Computed values

## YPt2GaGe (P4/nmm, #129), (100) surface, film 6.2 angstroms in thickness
HISS results
WF: 4.2 eV

## SrZrO3 (C2/c), (001) surface, 8.3 Å film
r²SCAN results
VBM depth below vacuum: 6.1 eV

## TaW2Mo4 (I4mm), neutral Ta-on-W antisite (8-fold site), 35-atom cell
r²SCAN+SOC results
N(E) within ~0.4 eV of E_F: 0.421 states/eV per atom

## ordered W0.5Mo0.5Te2 (Pmn21, #31), As incorporated on the Te sublattice (site 1 of 4), x_As = 12.5%
r²SCAN+D3(BJ) results
N(E) within ~0.4 eV of E_F: 0.319 states/eV per atom

## LaY2B6 (R-3m)
LDA (VWN) results
N(E) within ~0.4 eV of E_F: 0.417 states/eV per atom

## Ti3Mo2Co (P4/mmm, #123)
MACE-MPA-0 (machine-learned potential) results
minimum optical phonon frequency ω_min at the Γ point (imaginary modes negative): 53.68 cm^-1

## GaAl2N3 (C2/m, #12), neutral vacant N site (site 1 of 4), supercell of 48 atoms
HSE06 results
average nearest-neighbor outward relaxation at the defect site: 0.003 Å
maximum host-atom displacement: 0.164 Å

## Sc4Au3Ge (R-3m, #166), neutral vacant Au site (next to 6 Au and 8 Sc), supercell of 32 atoms
r²SCAN+SOC results
remark: doubtful: the average over energy may be far from the value at the Fermi level itself, and can even change the other way
N(E) within ~0.4 eV of E_F: 0.728 states/eV per atom